DFT results

* SrO2 (strontium peroxide) in C2/c, pressurized to 5 GPa: DD-RSH-CAM calculated energy gap 6.6 eV